DFT results

Within PBEsol, zinc replacing copper (Zn_Cu) in CoCuAl in F-43m (1 of 8 replaced) is found to have a lattice parameter a of 5.480 Å, an avg. dopant–NN distance (8 neighbors) of 2.407 Å and a ΔV_atom/V_atom of 0.852 %.
Within r2SCAN, silver replacing palladium (Ag_Pd) in Heusler TiPd2Sn in Fm-3m (1 of 16 replaced) is found to have a lattice parameter a of 6.432 Å, an avg. dopant–NN distance (8 neighbors) of 2.841 Å and a ΔV_atom/V_atom of 0.632 %.
InAlS2 in I4/mcm was studied in r2SCAN, where its lattice parameter a equals 7.906 Å, its cell length c equals 5.841 Å, its density equals 3.747 g/cm^3, its avg. NN distance r_NN equals 2.423 Å and its minimum nearest-neighbour distance equals 2.257 Å.
Within r2SCAN, nitrogen replacing carbon (N_C) (site 7 of 8) in W2MoSi5C8 in R3m (12.5% N substitution) is found to have a lattice parameter a of 3.068 Å, a cell length c of 65.50 Å, an avg. dopant–NN distance (4 neighbors) of 2.038 Å and a ΔV_atom/V_atom of -1.537 %.
Within r2SCAN, silicon replacing gallium (Si_Ga) in CaRh2GaGe in I4mm (1 of 5 replaced) is found to have a lattice parameter a of 4.174 Å, a cell length c of 10.23 Å, an avg. dopant–NN distance (5 neighbors) of 2.404 Å and a ΔV_atom/V_atom of -0.897 %.
Within r2SCAN, Li substituting for Zr in rock-salt ZrN in Fm-3m (12.5% Li) is found to have a lattice parameter a of 4.560 Å, an avg. dopant–NN distance (6 neighbors) of 2.316 Å and a ΔV_atom/V_atom of -1.695 %.
Te substituting for I in Cs2TaI6 in Fm-3m (1 in 24) was studied in r2SCAN, where its lattice parameter a equals 11.66 Å, its average distance from the dopant site to its nearest neighbor equals 2.546 Å and its ΔV_atom/V_atom equals 0.108 %.
Within PBEsol, FeCoSb4 in P2/m is found to have a lattice parameter a of 5.674 Å, a unit-cell parameter b of 3.221 Å, a cell length c of 6.390 Å, a density of 8.558 g/cm^3, an avg. NN distance r_NN of 2.523 Å and a ∠(a, c) of the conventional cell of 90.15 °.
In2GaTeSe2 in Cm was studied in HSE06+D3, where its lattice parameter a equals 21.05 Å, its unit-cell parameter b equals 4.046 Å, its cell length c equals 9.069 Å, its density equals 5.210 g/cm^3, its avg. NN distance r_NN equals 2.623 Å and its ∠(a, c) of the conventional cell equals 105.1 °.
Iridium replacing silicon (Ir_Si) in 2H-silicon carbide (4.17% Ir substitution) was studied in r2SCAN, where its lattice parameter a equals 3.092 Å, its cell length c equals 5.058 Å, its avg. dopant–NN distance (4 neighbors) equals 2.022 Å and its ΔV_atom/V_atom equals 1.264 %.
Zinc replacing cadmium (Zn_Cd) (site 1 of 2) in CdHgSSe in Pm (1 of 8 replaced) was studied in r2SCAN, where its lattice parameter a equals 6.919 Å, its unit-cell parameter b equals 4.247 Å, its cell length c equals 7.349 Å, its avg. dopant–NN distance (4 neighbors) equals 2.416 Å and its ΔV_atom/V_atom equals -1.542 %.
Within r2SCAN, S substituting for Sb (site 2 of 3) in Ga5Al2P4Sb3 in Cm (1 in 9) is found to have a lattice parameter a of 7.040 Å, a unit-cell parameter b of 4.057 Å, a cell length c of 23.36 Å, an avg. dopant–NN distance (4 neighbors) of 2.448 Å and a ΔV_atom/V_atom of -1.100 %.
Within r2SCAN, Zn substituting for Ga (site 2 of 2) in Sc9Ga3O2 in P-3m1 (1 in 6) is found to have a lattice parameter a of 6.161 Å, a cell length c of 7.560 Å, an avg. dopant–NN distance (12 neighbors) of 3.084 Å and a ΔV_atom/V_atom of 0.030 %.
MgZnO2 in I-42d (under +0.75% of biaxial strain in the (001) plane) was studied in PBEsol, where its lattice parameter a equals 4.576 Å and its cell length c equals 9.088 Å.
Sb substituting for Se (3-fold site) in LaCuSe2 in P21/c (1 in 16) was studied in r2SCAN, where its lattice parameter a equals 6.819 Å, its unit-cell parameter b equals 7.639 Å, its cell length c equals 7.302 Å, its avg. dopant–NN distance (3 neighbors) equals 2.594 Å and its ΔV_atom/V_atom equals 0.964 %.
Indium replacing chromium (In_Cr) (site 1 of 2) in Cr3C2 (chrome carbide) in Cmcm (1 of 18 replaced) was studied in r2SCAN, where its lattice parameter a equals 2.798 Å, its unit-cell parameter b equals 9.203 Å, its cell length c equals 7.092 Å, its avg. dopant–NN distance (4 neighbors) equals 2.228 Å and its ΔV_atom/V_atom equals 3.587 %.
NbWSiC3 in Cm was studied in r2SCAN, where its lattice parameter a equals 5.518 Å, its unit-cell parameter b equals 3.185 Å, its cell length c equals 8.480 Å, its density equals 7.597 g/cm^3, its avg. NN distance r_NN equals 1.979 Å and its average distance between Nb and its 4 nearest neighbours equals 2.065 Å.
RbKPdBr4 in Pmmm was studied in r2SCAN, where its lattice parameter a equals 4.408 Å, its unit-cell parameter b equals 7.437 Å and its cell length c equals 7.656 Å.
Within r2SCAN, rhenium replacing cobalt (Re_Co) in PtCoO2 delafossite (1 of 7 replaced) is found to have a lattice parameter a of 2.863 Å, a cell length c of 18.01 Å, an avg. dopant–NN distance (6 neighbors) of 2.014 Å and a ΔV_atom/V_atom of 3.734 %.
Au4Al in I4/m was studied in r2SCAN, where its lattice parameter a equals 7.386 Å, its cell length c equals 3.107 Å, its density equals 15.97 g/cm^3, its avg. NN distance r_NN equals 2.638 Å and its minimum nearest-neighbour distance equals 2.638 Å. Measurements on Au4Al (cubic, P4132) find a density of 16.2 g/cm³.
Within r²SCAN+D3(BJ), bismuth replacing tin (Bi_Sn) in SnTiNb2S8 in C2 (1 of 4 replaced) is found to have a lattice parameter a of 11.46 Å, a unit-cell parameter b of 7.140 Å, a cell length c of 6.106 Å, an avg. dopant–NN distance (6 neighbors) of 2.706 Å and a ΔV_atom/V_atom of 0.794 %.
Al5N4P in I-4m2 was studied in r2SCAN, where its lattice parameter a equals 3.254 Å and its cell length c equals 22.69 Å.
MgBi2O4 in C2/m was studied in HSE06, where its lattice parameter a equals 10.34 Å, its unit-cell parameter b equals 3.365 Å and its cell length c equals 6.722 Å.
Ge3Se2Te in P21/m was studied in PBEsol, where its lattice parameter a equals 6.844 Å, its unit-cell parameter b equals 3.957 Å, its cell length c equals 10.74 Å, its density equals 5.879 g/cm^3, its avg. NN distance r_NN equals 2.718 Å and its ∠(a, c) of the conventional cell equals 102.2 °.